{"compound": "chlorine incorporated in place of oxygen in an amorphous Ga-Zn-O network (Ga-to-Zn ratio of 5 to 1)", "system": "mean over sites", "method": "r2SCAN", "remark": "a learned potential made the glass; not checked against measurements", "V_O filling energy per ½Cl2 (charge 0 vacant, +1 occupied, ε_F at the CBM, negative if energy is released) [eV]": -0.97}
{"compound": "fluorine incorporated in place of oxygen in an amorphous In-Ga-O network (In-to-Ga ratio of 1 to 2)", "system": "at an O site originally bonded to Ga at 1.94 Å, Ga at 1.97 Å, In at 2.19 Å", "method": "HSE06 (relaxed in HSE06)", "remark": "a learned potential made the glass; not checked against measurements; one site in one model", "V_O filling energy per ½F2 (charge +2 vacant, +1 occupied, ε_F at the CBM, negative if energy is released) [eV]": -3.83}
{"compound": "chlorine incorporated in place of oxygen in an amorphous Ga-Zn-O network (Ga-to-Zn ratio of 1 to 1)", "system": "at an O site originally bonded to Ga at 1.85 Å, Ga at 1.89 Å, Zn at 1.97 Å", "method": "HSE06", "remark": "a learned potential made the glass; not checked against measurements; one site in one model", "V_O filling energy per ½Cl2 (charge 0 vacant, +1 occupied, ε_F at the CBM, negative if energy is released) [eV]": -1.58, "V_O filling energy per ½Cl2 (charge +2 vacant, +1 occupied, ε_F at the CBM, negative if energy is released) [eV]": -1.97}
{"compound": "fluorine incorporated in place of oxygen in an amorphous Ga-Zn-O network (Ga-to-Zn ratio of 1 to 2)", "system": "at an O site originally bonded to Ga at 1.77 Å, Zn at 1.90 Å, Zn at 1.96 Å", "method": "HISS", "remark": "a learned potential made the glass; not checked against measurements; one site in one model", "V_O filling energy per ½F2 (charge 0 vacant, +1 occupied, ε_F at the CBM, negative if energy is released) [eV]": -3.86, "V_O filling energy per ½F2 (charge +2 vacant, +1 occupied, ε_F at the CBM, negative if energy is released) [eV]": -6.23}
{"compound": "fluorine-on-oxygen substitutional defect in amorphous indium-gallium-zinc oxide (In:Ga:Zn molar ratio of 1:4:1)", "system": "at an O site originally bonded to Ga at 1.82 Å, Ga at 2.03 Å, Ga at 2.18 Å, In at 2.34 Å", "method": "r2SCAN", "remark": "a learned potential made the glass; not checked against measurements; one site in one model", "V_O filling energy per ½F2 (charge 0 vacant, +1 occupied, ε_F at the CBM, negative if energy is released) [eV]": -4.57, "V_O filling energy per ½F2 (charge +2 vacant, +1 occupied, ε_F at the CBM, negative if energy is released) [eV]": -4.77}
{"compound": "nitrogen incorporated in place of oxygen in an amorphous Ga-Zn-O network (Ga-to-Zn ratio of 2 to 1)", "system": "at an O site originally bonded to Ga at 1.80 Å, Ga at 1.84 Å, Zn at 2.13 Å", "method": "DD-PBE0", "remark": "a learned potential made the glass; not checked against measurements, and a related check on crystals missed; one site in one model", "V_O filling energy per ½N2 (charge 0 vacant, -1 occupied, ε_F at the CBM, negative if energy is released) [eV]": -0.59, "V_O filling energy per ½N2 (charge +2 vacant, -1 occupied, ε_F at the CBM, negative if energy is released) [eV]": -2.62}
{"compound": "Cl on O's site in amorphous In-Zn oxide (In:Zn = 1:5)", "system": "at an O site originally bonded to Zn at 1.96 Å, Zn at 1.99 Å, Zn at 2.01 Å, Zn at 2.09 Å", "method": "HSE06", "remark": "a learned potential made the glass; not checked against measurements; one site in one model", "V_O filling energy per ½Cl2 (charge 0 vacant, +1 occupied, ε_F at the CBM, negative if energy is released) [eV]": -2.30, "V_O filling energy per ½Cl2 (charge +2 vacant, +1 occupied, ε_F at the CBM, negative if energy is released) [eV]": -1.71}